Simulation summary

Q: What does DFT-r2SCAN give for ScMg2 (space group Cmcm)?
A: The bulk modulus B_0 is 46 GPa.

Task: estimate the PBEsol, at the ground state's structure result for BaLa2ZnO5 (space group I4/mcm).
Answer: estimated energy of the trivalent cerium 5d state below the bottom of the conduction band 0.10 eV

Q: What does DFT-r2SCAN give for Nb2Be (space group I4/mcm)?
A: The modulus of elasticity in shear is 91 GPa and the modulus of elasticity in tension is 232 GPa.

Task: estimate the DFT-r2SCAN result for Bi2Ta6O19 (space group P63/mcm).
Answer: magnetic moment per atom 0.00 Bohr magnetons per atom

Task: estimate the r2SCAN+rVV10 result for Ba5(AsO4)3F (space group P63/m).
Answer: ΔE_f -2.69 eV/atom

Q: What does DFT-HSE06 give for KLiCdO2 (space group C2/m)?
A: The calculated E_g (direct) is 2.80 eV and the calculated band gap in the presence of spin-orbit coupling is 2.80 eV.

Task: estimate the DFT-r2SCAN result for Zr48Be (space group P-31m) (spin-paired calculation).
Answer: ΔE_f 0.04 eV/atom

Q: What does DFT-r2SCAN give for Hf3SnO8 (space group P1) (element: O)?
A: The surface oxygen vacancy formation energy is 1.57 eV.

Task: estimate the DFT-HSE06 result for MgGa2Te4 (space group I-4).
Answer: calculated E_g (direct) 2.44 eV

Task: estimate the DFT-HSE06 result for Ti3Sn2O10 (space group Cmm2).
Answer: volume 11.0 Å3/atom

Q: What does DFT-r2SCAN give for Ho3GaSe2 (space group Immm) (remark: 4f moments left out)?
A: The magnetic moment per atom is 0.00 Bohr magnetons per atom.

Task: estimate the DFT-r2SCAN result for Co23Rh24PtAs24 (space group Pm).
Answer: ΔE_f -0.25 eV/atom